Simulation summary

At the r2SCAN level, Cu2TaGe (space group P4/mmm) shows an average atomic basin volume of copper from Bader analysis of 12.7 Å^3, an average atomic basin volume of tantalum from Bader analysis of 14.2 Å^3 and an average atomic basin volume of germanium from Bader analysis of 16.2 Å^3.

At the r2SCAN level, Fe9Ir3B4 (space group Pm) shows an average atomic basin volume of iron from Bader analysis of 9.8 Å^3, an average atomic basin volume of iridium from Bader analysis of 16.6 Å^3 and an average atomic basin volume of boron from Bader analysis of 7.8 Å^3.

According to r2SCAN, Fe3MoTa4 (space group Pmmm) has an average atomic basin volume of tantalum from Bader analysis of 14.9 Å^3, an average atomic basin volume of molybdenum from Bader analysis of 17.0 Å^3 and an average atomic basin volume of iron from Bader analysis of 14.2 Å^3.

At the r2SCAN level, SnZn2Pd4Hf (space group P4/mmm) shows an average atomic basin volume of hafnium from Bader analysis of 12.9 Å^3, an average atomic basin volume of palladium from Bader analysis of 18.4 Å^3, an average atomic basin volume of zinc from Bader analysis of 12.6 Å^3 and an average atomic basin volume of tin from Bader analysis of 16.4 Å^3.